anatase titanium dioxide, migration of the copper interstitial, path: the lowest for long-range travel, charge +1
functional: hybrid DFT (HSE06)
remark: not checked against measurements
migration barrier: 0.59 eV
migration volume (positive if pressure raises the barrier): 1.7 Å³
slope of the migration barrier with tensile biaxial strain in the (001) plane: -7 meV/%
slope of the migration barrier with tensile strain under uniaxial stress along [100] (minimum over orientations): -71 meV/%
slope of the migration barrier with tensile strain under uniaxial stress along [100] (maximum over orientations): 66 meV/%

monoclinic zirconia, Ni_Zr, charge +2, spin 1, about C1 symmetry, nucleus: Zr with 7 O at 2.03 to 2.38 Å, 2.38 Å from the atom with the most spin
functional: hybrid DFT (HSE06)
remark: hardly checked against measurements for such a metal; a lower, rearranged state exists; the isotropic part is numerically unsure by about 3 MHz; the isotropic part lacks core polarization
isotropic ⁹¹Zr hyperfine coupling a: 8.51 MHz

amorphous gallium-zinc oxide (1:2 Ga:Zn), O atom (bonded to 2 Ga and 2 Zn at 1.87 to 2.28 Å), defect-free, quenched sample 6
functional: LAK on r2SCAN geometries
remark: such values missed their lab check; a learned potential made the glass
quadrupole coupling C_Q of ¹⁷O: -4.45 MHz

aminated monoclinic HfO2(001), with 3.8 bridging NH2 and 3.8 bridging OH per nm², As atom (bonded to 3 H, and to Hf of the surface) of intact adsorbed AsH3, coverage 0.95 per nm²
functional: r2SCAN ΔSCF on r2SCAN+rVV10 geometries
remark: its lab check passed, but had no case like this; the surface is metastable, as it has a lower form; its calibration, in a metal, may not carry over
core-level As 3d5/2 binding energy (from the vacuum level of the adsorbate-free surface, calibrated to one measured line): 47.85 eV

SiC in F-43m, B on C's site at the C core of the 90° Shockley partial, Burgers vector 1/6⟨112⟩, line along ⟨110⟩, glide plane (111), core structure: glide set, with the double-period reconstruction, one defect per 12.3 Å of line
functional: DFT (r2SCAN)
remark: not checked against measurements
transition level above the bulk valence band (+1/0, at the core): 0.62 eV
transition level above the bulk valence band (0/-1, at the core): 1.00 eV
transition level above the bulk valence band (+1/0, in the bulk): 0.03 eV
transition level above the bulk valence band (0/-1, in the bulk): 0.42 eV

a free-standing (101) film of 6 cation layers cut from tetragonal (P42/nmc) Hf0.5Zr0.5O2, indexed on a 3.6 × 3.6 × 5.2 Å cell, Hf and Zr in alternate planes, with 2 H2O taken up on each face, doped with 1 La for Hf and 1 interstitial H per 45 Å² cell, dopants in the outermost cation layer at the face with the higher vacuum level before doping
functional: one-shot HSE06 on r2SCAN+rVV10 orbitals and geometries
remark: the same calculation in r2SCAN+rVV10 missed its lab check
segregation energy from the film's middle (negative if favorable): -1.469 eV per La

Al2O3 on (001) silicon, Si dangling bond (backed by two Si and one O) (charge +1; 0.1 Å into the Si from the interface; nearest its centre are Si at 0.0 Å, O at 1.7 Å and O at 1.8 Å) in a stack
functional: PBEsol on HSE06 geometries
remark: atoms' shifts narrowly missed their lab check; one small model of the interface
initial-state Si 2p binding-energy shift caused by the defect (one atom 3.8 Å from the defect's centre): 0.32 eV
initial-state Si 2p binding-energy shift caused by the defect (one atom 3.9 Å from the defect's centre, the 3rd highest in value of 3 sorts there): 0.09 eV
initial-state Si 2p binding-energy shift caused by the defect (one atom 3.9 Å from the defect's centre, the 2nd highest in value of 3 sorts there): 0.34 eV
initial-state Si 2p binding-energy shift caused by the defect (one atom 3.9 Å from the defect's centre, the highest in value of 3 sorts there): 0.42 eV
initial-state O 1s binding-energy shift caused by the defect (one atom 3.9 Å from the defect's centre): 0.26 eV

SiH2I adsorbed on Si-terminated Mo3Si(110) precovered with 8.9 Si per nm², 1.35 nm² cell
functional: rev-vdW-DF2
net Bader charge on the adsorbate: -0.32 e
work function change on adsorption: 0.12 eV
highest harmonic wavenumber of the adsorbate: 2061 cm-1

amorphous phase of GeSe, reaction Ge-Ge + CH3OH → Ge-OCH3 + H-Ge of one molecule with one Ge-Ge bond, at one 2.72 Å bond picked as typical, with the attacked Ge bonded to 2 Se and 1 Ge, and the leaving Ge to 2 Se and 2 Ge at angles of 114°, 115° and 127° to the bond
functional: r2SCAN+rVV10
remark: a learned potential made the glass; includes a lasting rearrangement of the glass
zero-point correction to the energy of the molecule beside the bond before it reacts (relative to the free gas and the empty glass): 0.07 eV
zero-point correction to the transition-state energy (relative to the free gas and the empty glass): -0.08 eV
zero-point correction to the reaction energy (from the free gas and the empty glass): -0.04 eV

c-boron nitride, C_B-O_N, charge -1, spin 1/2, about Cs symmetry, nucleus: C with 2 N at 1.43 Å and 1 B at 1.58 Å, part of the defect and with the most spin
functional: hybrid DFT (HSE06)
principal ¹³C hyperfine value (smallest in size): 240 MHz
principal ¹³C hyperfine value (middle in size): 240 MHz
principal ¹³C hyperfine value (largest in size): 474 MHz
core-polarization part of the isotropic ¹³C hyperfine coupling: -88.2 MHz

amorphous gallium-zinc oxide (1:5 Ga:Zn), O atom (bonded to 1 Ga and 2 Zn; 2.78 Å from the defect) at an O vacancy holding two H (charge 0; as two H on metals; the missing O was bonded to 4 Zn; nearest metals Zn at 2.0 Å, Zn at 2.1 Å, Zn at 2.4 Å, Zn at 2.8 Å and Zn at 2.9 Å)
functional: DFT (r2SCAN)
remark: such values missed their lab check; a learned potential made the glass; includes a lasting rearrangement of the glass; the sign means little, as η is near 1
quadrupole coupling C_Q of ¹⁷O: -5.00 MHz
field-gradient asymmetry η: 0.92

sinoite (disilicon dinitride oxide), P_Si, net spin 0 μB at charge -1 and 1 μB at charge -2
functional: DFT (r2SCAN)
remark: it has rearranged away from the named sites; one charge is never the lowest (negative U); from an extrapolated curve; such values missed their lab check
relaxation energy (charge -2, from the geometry of charge -1): 2.11 eV
Huang Rhys factor (charge -2, from the geometry of charge -1): 73

vanadium aluminum carbide in P63/mmc, Hf_Al
functional: DFT (r2SCAN)
magnetic moment of Hf: 0 μB
relaxation volume: 6.9 Å³
shortest Hf-V distance: 2.78 Å
shortest Hf-Al distance: 2.91 Å

gallium nitride, Mn_Ga-Si_Ga, charge 0, spin 5/2, about Cs symmetry
functional: hybrid DFT (HSE06)
net spin on all the Ga atoms: 0.10 electrons
net spin on all the Mn atoms: 4.57 electrons
net spin on all the N atoms: 0.31 electrons
net spin on all the Si atoms: 0.01 electrons

amorphous In-Zn oxide (In:Zn = 5:1), O atom (of a hydroxyl; neighbours Zn at 2.06 Å (which has 4 O), In at 2.21 Å (5 O), In at 2.46 Å (6 O); H at 0.972 Å; 0.97 Å from the defect) at an O vacancy holding two H (charge +2; as one H on metal and a hydroxyl; the missing O was bonded to 3 In; nearest metals In at 2.0 Å, In at 2.1 Å, In at 2.3 Å, Zn at 3.4 Å and In at 3.6 Å)
functional: LAK on r2SCAN geometries
remark: such values missed their lab check; a learned potential made the glass
quadrupole coupling C_Q of ¹⁷O: -6.19 MHz
field-gradient asymmetry η: 0.48

Si(100)-(2×1), with one Br on each dimer atom, after replacing 5.1 Br per nm² by F, removal of one surface atom as SiF(g), 1.18 nm² cell
functional: r2SCAN+rVV10
remark: not checked against measurements; an upper bound
removal energy (at the easiest site found, with any ligands taken from the surface): 6.06 eV

amorphous In-Ga-Zn oxide (In:Ga:Zn = 1:3:2), In atom (bonded to 5 O; 3.84 Å from the defect) at an O vacancy (charge +2; the missing O was bonded to 2 Ga; nearest metals Ga at 1.6 Å, Ga at 2.7 Å, Zn at 2.8 Å, Ga at 3.1 Å and In at 3.5 Å)
functional: LAK on r2SCAN geometries
remark: such values missed their lab check, which had only other elements; a learned potential made the glass; includes a lasting rearrangement of the glass
quadrupole coupling C_Q of ¹¹⁵In: -198 MHz

amorphous phase of SnO2, reaction Sn-O + H2 → Sn-H + H-O of one molecule with one Sn-O bond, at one 2.03 Å bond picked as typical, with the attacked Sn bonded to 6 O, and the leaving O to 3 Sn at angles of 107° and 127° to the bond, in the product
functional: r2SCAN+rVV10
remark: a learned potential made the glass; other bonds change too; reducing the cations instead may be far more favourable; the attacked bond doesn't fully break
Bader charge of the attacked Sn: 2.35 e
Bader charge of the leaving O: -1.29 e
Bader charge of the molecule's attacking H: -0.32 e
Bader charge of the transferred H: 0.62 e

amorphous indium-zinc oxide (1:5 In:Zn), Zn atom (bonded to 4 O; 2.67 Å from the defect) at an O vacancy holding one H (charge +1; as H on metal; the missing O was bonded to 4 Zn; nearest metals Zn at 1.9 Å, Zn at 2.0 Å, Zn at 2.2 Å, Zn at 2.3 Å and Zn at 2.7 Å)
functional: DFT (r2SCAN)
remark: such values missed their lab check; a learned potential made the glass
quadrupole coupling C_Q of ⁶⁷Zn: 10.8 MHz
field-gradient asymmetry η: 0.62

the aqueous cleavage of the Y-O bond of Y(OH)2(H2O)-OY(OH)2(H2O) (a cluster model of Y2O3) by HF, 3 further explicit waters, etchant at 1 mol/L, a path on which the metal first binds the new group
functional: ωB97M-V/SMD//B3LYP-D4
remark: this method missed its lab check; the change with temperature is unreliable; the metal has fewer neighbors than in many solids, so may react far more easily than its film; the metal may hold too few waters; ωB97M-V's barriers on metals are below measured ones; forms with a further bridge, which can be much lower, were left out
Gibbs energy barrier at 80 °C (largest rise from the reactants or any minimum reached first): 46.4 kJ/mol
log10 of the Eyring rate per bond in s⁻¹ (80 °C, 1 mol/L of etchant): 6.0

aluminum nitride, Ca_Al-v_N, net spin 1 μB at charge +1 and 0 μB at charge 0
functional: DD-r2SCAN
remark: such values missed their lab check
vertical emission energy if radiative (electron capture at charge +1): 2.95 eV
vertical photoionization energy (electron release from charge 0): 5.54 eV
vertical emission energy if radiative (hole capture at charge 0): 1.10 eV
vertical photoionization energy (hole release from charge +1): 3.69 eV

hexagonal lanthanum oxide in P-3m1, Ni_La, net spin 6 μB at charge +3 and 5 μB at charge +2
functional: HSE06 + one-dimensional multiphonon theory
remark: the same atoms are lower as another defect; the spin is unsure; the host also self-traps holes; from an extrapolated curve; such values missed their lab check badly, and real capture can be far faster
direct multiphonon capture cross-section at 300 K (hole capture at charge +2): 2.5e-19 cm²
direct multiphonon capture cross-section at 150 K (hole capture at charge +2): 1.3e-20 cm²
direct multiphonon capture cross-section at 450 K (hole capture at charge +2): 9.9e-19 cm²
direct multiphonon capture coefficient at 300 K (hole capture at charge +2): 2e-12 cm³/s
activation energy of the capture cross-section near 300 K (hole capture at charge +2): 0.10 eV

gallium antimonide, Au_i
functional: hybrid DFT (HSE06)
remark: an unsure finite-size correction; a lower state may be missing; spin-orbit coupling matters here, and is left out; less sure for a partly filled d or f shell; this method missed its lab check
transition level above valence band (+1/0): 0.84 eV
transition level below conduction band (+1/0): 0.04 eV

vapor-phase ligand metathesis of ReF6 with SiH2Cl2 giving ReHF5 and SiHCl2F
functional: PW6B95-D3(BJ)//ωB97X-D3(BJ)
remark: not checked against measurements; strong spin-orbit coupling is left out
reaction enthalpy at 298 K: -57.0 kJ/mol

single tungsten adatom on Mo(110) whose surface layer is a quarter Pt
functional: transition-state theory on PBEsol with r2SCAN+rVV10's prefactor
remark: not checked against measurements; the added element's arrangement is assumed
rate per path of hopping in the easiest direction (25 °C): 1.1e-09 s⁻¹
rate per path of hopping in the easiest direction (100 °C): 2e-05 s⁻¹
rate per path of hopping in the easiest direction (250 °C): 1.5 s⁻¹
rate per path of hopping in the easiest direction (400 °C): 780 s⁻¹

substitutional magnesium at the Hf site in the 180° polarization domain wall lying on (100) in Pca2_1 Hf0.5Zr0.5O2, with the tetragonal pattern reversed and the polar layers in register, cations ordered in planes that alternate along c, charge -2, defect at (0, 0, 0) of the non-polar parent's cell, one defect per 51 Å² of wall, wall moving with oxygen crossing the cation plane
functional: HSE06 on r2SCAN+rVV10 geometries
remark: not checked against measurements
barrier for the same area of wall without the defect: 0.106 eV

gas-phase dissociative electron attachment e⁻ + Ti(OMe)4(SMe2) → Ti(OMe)3(SMe2) + OCH3⁻
functional: r2SCAN-D4//ωB97X-D3(BJ)
remark: not checked against measurements
thermochemical threshold energy at 0 K: 2.68 eV

amorphous In-Ga-Zn oxide (In:Ga:Zn = 10:1:1), O atom (bonded to 4 In; 3.49 Å from the defect) at interstitial H (charge -1; as H on metal; nearest metals In at 1.8 Å, Ga at 2.3 Å, In at 2.9 Å, In at 2.9 Å and In at 3.7 Å)
functional: HSE06 on r2SCAN geometries
remark: such values missed their lab check; a learned potential made the glass; usually not the lowest form at this charge
quadrupole coupling C_Q of ¹⁷O: 2.88 MHz

zinc-blende AlAs in F-43m, Cr on Al's site, net spin 3 μB at charge 0 and 4 μB at charge -1
functional: DD-r2SCAN
remark: such barriers missed their lab check, and real ones can be far lower
classical capture barrier from the configuration-coordinate curves (electron capture at charge 0): 1.94 eV
Marcus capture barrier (electron capture at charge 0): 1.27 eV
Marcus capture barrier (hole capture at charge -1): 1.28 eV

germanium nitride in P63/m, β-Si3N4-type structure, in tension along [2-1-10], other stresses relaxed
functional: DFT (r2SCAN)
strain energy (at 1% tensile strain): 0.7 meV/atom
strain energy (at 2.5% tensile strain): 5.3 meV/atom
strain energy (at 5% tensile strain): 21.7 meV/atom
strain energy (at 7.5% tensile strain): 49.3 meV/atom
strain energy (at 10% tensile strain): 87.5 meV/atom
strain energy (at 12.5% tensile strain): 135.2 meV/atom

amorphous gallium-zinc oxide (1:1 Ga:Zn), Ga atom (with a share of the trapped electrons; neighbours O at 1.86, 1.90 and 1.94 Å; nearest metal Ga at 2.49 Å; 3.08 Å from the defect) at interstitial H (charge -1; as a hydroxyl; nearest metals Ga at 2.5 Å, Zn at 2.6 Å, Zn at 2.8 Å, Zn at 2.8 Å and Ga at 3.1 Å)
functional: r2SCAN ΔSCF
remark: not checked against measurements; a learned potential made the glass; metals trap two of the electrons; includes a lasting rearrangement of the glass; without the cell's charged background, about 0.2 eV higher per unit of positive charge
core-level Ga 2p binding-energy shift (relative to its element's mean in the defect-free film): -0.37 eV

AlH(CH3)2 adsorbed on Al/Ni-terminated NiAl(110) precovered with 3.0 (EtCp) per nm², 1.64 nm² cell
functional: optB88-vdW//rev-vdW-DF2
remark: the same calculation in rev-vdW-DF2 missed its lab check on clean surfaces; the clean surface's cell may differ in width
change in adsorption energy from the clean surface (positive if weaker): 0.44 eV